HfO2 [Pca21], Ti on Hf's site next to a vacancy of Hf; r2SCAN meta-GGA (remark: Ti_Hf–v_Hf(+2) can rearrange into a lower defect; the host may rearrange around Ti_Hf–v_Hf(+2); Ti_Hf–v_Hf can rearrange into a lower defect); metastable transition level above valence band (+2/+1) 0.09 eV